Simulation summary

Compound	Space group	Case	Functional	Remark	Result
YCoAl2	Cmcm, No. 63	uniaxially strained by +1% along [100]	HSE06	-	calculated band-gap energy 0.00 eV
CdPbGe2P4	I-4, No. 82	-	MS2	doubtful: it includes the strain energy of another functional's geometry	enthalpy of mixing ΔH_mix from the I-42d end members CdGeP2 and PbGeP2 80.03 meV per atom